Computed values

r2SCAN gives an indium dopant on a gallium site complexed with a titanium dopant on a gallium site in monoclinic Ga₂O₃ (q = +1, 6-fold coordinated Ga site, host Ga–O bond lengths 1.94–2.07 Å) a Bader charge of O (one atom 1.3 Å from the defect's centre) of -1.23 e, a Bader charge of O (one atom 1.5 Å from the defect's centre) of -1.30 e, a Bader charge of O (one atom 2.4 Å from the defect's centre) of -1.26 e, a Bader charge of O (one atom 2.5 Å from the defect's centre) of -1.30 e, a Bader charge of O (mean over 2 atoms 2.6 Å from the defect's centre) of -1.29 e and a Bader charge of Ga (one atom 3.0 Å from the defect's centre) of 1.92 e.
r2SCAN gives a hafnium dopant on a lanthanum site complexed with a nitrogen dopant on an oxygen site in A-La₂O₃ (q = 0, 4-fold coordinated O site, host O–La bond lengths 2.37–2.45 Å) a Bader charge of O (mean over 3 atoms 2.2 Å from the defect's centre) of -1.36 e, a Bader charge of La (mean over 3 atoms 2.8 Å from the defect's centre) of 2.05 e, a Bader charge of O (mean over 3 atoms 3.9 Å from the defect's centre) of -1.43 e, a Bader charge of O (mean over 3 atoms 4.0 Å from the defect's centre, the lower in value of 2 sorts there) of -1.43 e, a Bader charge of O (one atom 4.0 Å from the defect's centre, the higher in value of 2 sorts there) of -1.37 e and a Bader charge of La (mean over 2 atoms 4.2 Å from the defect's centre) of 2.10 e.